Computed values

RuH2(PF3)4 adsorbed on Ru(0001) precovered with 5.7 CO per nm², 1.59 nm² cell by rev-vdW-DF2 (remark: it may split as it lands) -> r_max(Ru–H), adsorbate-internal bonds 1.95 Å